Simulation summary

When the reaction InCl2(NSi2H6)(g) → InCl2(g) + NSi2H6(g) is calculated with r²SCAN-D4//ωB97X-D3(BJ) (remark: not checked against measurements), the bond dissociation energy D_0 is 2.92 eV.
We ran B2GP-PLYP-D3(BJ)//ωB97X-D3(BJ) on the gas-phase dissociation Hhfac → hfac + H (parent molecule: hexafluoroacetylacetone (enol), hfac: the neutral radical of the hexafluoroacetylacetonato ligand) (remark: not checked against measurements) and found that its bond dissociation energy D_0 is 4.25 eV.
When the gas-phase dissociation GeCl2(OMe2) → GeCl(OMe2) + Cl is calculated with r²SCAN-D4//ωB97X-D3(BJ) (remark: not checked against measurements), the bond dissociation energy D_0 is 4.15 eV.
When the gas-phase dissociation TiCl3(NHMe) → TiCl3 + NHMe is calculated with ωB97M-V//ωB97X-D3(BJ) (remark: not checked against measurements; unsure, as CCSD(T) disagrees), the bond dissociation energy D_0 is 3.05 eV.